Simulation summary

r2SCAN meta-GGA gives an O atom (bonded to 2 In and 1 Ga; 3.60 Å from the defect) at an O vacancy holding one H (charge -1; as H on metal; the missing O was bonded to 3 In; nearest metals In at 2.0 Å, In at 2.6 Å, In at 2.9 Å, Zn at 3.1 Å and In at 3.6 Å) in InGaZnO4 (amorphous, low density, 4.75 g/cm³) (remark: such values missed their lab check; a learned potential made the glass; metals trap two of the electrons, and in HSE06 such forms are almost never as stable as charge +1) an electric quadrupole coupling constant C_Q of the O-17 nucleus of 4.45 MHz and an EFG asymmetry parameter η of 0.28.